Calculated properties

According to GW (G0W0 from PBE), In3P2As in Imm2 has a calculated lowest direct band-gap energy E_dir of 0.967 eV.

According to GGA-PBEsol, Hf3W2Si3 in P63/mcm has a volume of 16.3 Å³/atom.

According to GGA-PBE, the Mn-Co-Ni compound MnCo4Ni3 in #115 (ε_[001] = +2%, uniaxial) has a net magnetic moment μ of 1.48 μ_B/atom.

According to GGA-PBEsol, the gallium aluminum arsenide Ga2AlAs3 in #186 has an electron effective mass of 0.05 mₑ.

At the PET-MAD-S 1.6 (machine-learned potential) level, SnCO4 in #5 (P = 7.5 GPa) shows a volume of 9.8 Å³/atom.

At the MACE-MPA-0 (machine-learned potential) level, SnHfSi2O8 in Cmmm shows a GH of 129.2 GPa and a Hill Young's modulus EH of 327.1 GPa.

At the GGA-PBE level, Sr2ZrTiO6 in P4/mmm (at 5 GPa) (remark: without LO-TO splitting) shows a highest-frequency Γ mode without LO–TO splitting of 822 cm⁻¹.

According to PET-OMat-S (machine-learned potential), the Ni-Co-Al compound NiCoAl in #216 ((001) in-plane biaxial strain of -0.75%) has an elastic strain energy of 0.687 meV per atom and a half-trace of the in-plane stress tensor (compression negative) of -1.048 GPa.

At the GGA-PBE level, Mn6Ni4Zn3 in I-43m shows a net magnetic moment μ of 1.78 μ_B/atom.

According to DFT-LDA, hcp Au has a longitudinal acoustic velocity (polycrystalline average) of 3.464 km/s, a shear sound speed (polycrystalline) of 1.285 km/s and a Debye temperature (elastic) of 169.9 K. Experiment gives Au (Fm-3m) a longitudinal speed of sound of 3280 m/s and a transverse speed of sound of 1.2 km/s (approximate). Experiment gives Au (phase not stated) a Debye temperature of 165 K (value at absolute zero).

According to DFT-LDA, Ge2Ga2Te5 in #164 (in the Ge2Sc2Te5 lattice) has a calculated band gap Eg of 0.00 eV.

According to SevenNet-l3i5 (machine-learned potential), Ga4Sb3As in P-43m has a formation energy from the elements of -0.17 eV/atom.